{"compound": "MnFePtNi9", "space_group": "P4mm", "system": "-3.6% biaxial strain in the (001) plane, other dimensions held", "method": "DFT (PBEsol)", "mean nearest-neighbor separation [angstrom]": 2.409, "distance from nickel to the closest atom in its first coordination shell [angstrom]": 2.403, "maximum distance from Ni to its first-shell neighbors [angstrom]": 2.524}
{"compound": "RuBi2", "space_group": "Pnnm, No. 58", "method": "hybrid DFT (HSE06)", "remark": "without LO-TO splitting", "highest phonon wavenumber at q = 0 (without LO–TO splitting) [cm-1]": 221}
{"compound": "Ir2ZnAl", "space_group": "Fm-3m, No. 225", "method": "hybrid DFT (HSE06)", "remark": "doubtful", "mean density of states in a window of roughly ±0.4 eV centred on EF [states/eV per atom]": 0.159}
{"compound": "Li2NbVSe4", "space_group": "P-6m2, No. 187", "method": "PET-OMat-S (machine-learned potential)", "average volume per atom [A^3/atom]": 18}